Computed values

Crystal & Case & Functional & Remark & Result \\
\hline
a (110) superlattice of rock-salt MgO and BeO & 5 and 1 cation planes in turn, stress-free, space group Pm, pseudocubic axes a ≤ b, single domain at 0 K and fixed strain & GGA-PBEsol & not checked against measurements; r2SCAN+rVV10 misses the rise in permittivity seen in real (Be,Mg)O films & Tr(ε_static)/3 9.84; zero-frequency relative permittivity along the layer normal 9.18; static relative permittivity along the a axis 9.54; static permittivity in the b direction 9.54; c-axis static dielectric constant 10.5 \\
gas-phase reaction WCl5 + B(OH)(OSiH3)2 → W(OB(OSiH3)2)Cl4 + HCl & second reactant: a molecular model of boron's hydroxyl; surface modeled: silica & transition-state theory with Eckart tunneling on ωB97M-V//ωB97X-D3(BJ) & not checked against measurements; strong spin-orbit coupling is left out & log10 k at 100 °C (high-pressure limit, k in cm³ molecule⁻¹ s⁻¹) -17.3; log10 k at 200 °C (high-pressure limit, k in cm³ molecule⁻¹ s⁻¹) -16.9; log10 k at 300 °C (high-pressure limit, k in cm³ molecule⁻¹ s⁻¹) -16.7; log10 k at 400 °C (high-pressure limit, k in cm³ molecule⁻¹ s⁻¹) -16.5 \\
gaseous BHBr⁺ & singlet, cation of: bromohydridoboron & ωB97X-D3(BJ) & - & B–H separation 1.175 Å; B–Br separation 1.736 Å; θ_Br-B-H 180 deg \\
intermediate in the aqueous cleavage of the Ge-H bond of GeH(GeH3)2-H (a cluster model of germanium) by OH⁻ & 3 further explicit waters, etchant at 1 mol/L, direct path with no adduct; at this point: with the bond broken and a new group on the center & ωB97M-V/SMD//B3LYP-D4 & - & central Ge atomic charge (IAO) 0.56 e; partial charge on the leaving hydrogen from intrinsic atomic orbital analysis -0.55 e; Ge–O Wiberg index for the newly created bond 0.75 \\